First-principles data

Task: estimate the r2SCAN result for beta-RuP4.
Answer: bulk modulus B 157 GPa

Q: What does r2SCAN give for La2Rh4Sb3Te [P-4m2]?
A: The ΔHf is -0.92 eV/atom.

Q: What does r²SCAN+rVV10 give for ordered CsCeTe0.5S1.5 [P3m1]?
A: The effective mass of electrons in the (001) plane is 1.9 m_0 and the electron mass parallel to the c-axis is 1.9 m_0.

Q: What does r²SCAN+rVV10 give for MgCa3Se4 [P4/mmm]?
A: The effective mass of electrons in the (001) plane is 0.29 m_0 and the electron mass parallel to the c-axis is 11 m_0.

Task: estimate the r²SCAN+rVV10 result for LiCs2PS4 [Fddd].
Answer: me* 0.97 m_0

Task: estimate the r2SCAN result for SnPu3C [Pm-3m].
Answer: occupation n_6d per Pu atom 2.1, occupation n_5f per Pu atom 5.3, band center ε_5f − EF of occupied Pu states -1.28 eV, occupation n_5s per Sn atom 1.1, band center ε_5s − EF of occupied Sn states -7.33 eV and occupation n_5p per Sn atom 2.6

Task: estimate the HSE06 result for Sn2In6Ca [P-3m1].
Answer: calculated bandgap 0.00 eV

Task: estimate the r2SCAN result for Sn4Rh2La3 [C2/m].
Answer: (ρλ)_max (worst transport axis) 52.2 ×10⁻¹⁶ Ω m²

Task: estimate the r2SCAN result for CoFeZr6 [Amm2].
Answer: calculated bandgap 0.00 eV

Q: What does HSE06 give for KH3PO3F [P21/c]?
A: The calculated bandgap is 8.49 eV.

Task: estimate the r2SCAN result for Al5Mn2Ta [I4/mmm].
Answer: bulk modulus B 111 GPa

Task: estimate the r²SCAN+U shifted to the HSE06 gap result for Rb3CeP2O8 [P-3m1].
Answer: long-wavelength index of refraction 1.58, ε∞ 2.51, optical constant n at 589 nm 1.59, double refraction at long wavelengths 0.004, birefringence Δn at 589 nm 0.004 and Abbe number 77